DFT results

Within r²SCAN, La2Ru3Ge5 (space group Ibam) is found to have a product of resistivity and electron mean free path along the least favourable axis of 134 ×10⁻¹⁶ Ω m².

Ba1 Ca2 Sr1 (space group Cm) was studied in r²SCAN, where its 5p-projected electron count per Ba site in the occupied bands equals 6.0 and its DOS-weighted average of E − EF over occupied Ba 5p states equals -14.52 eV.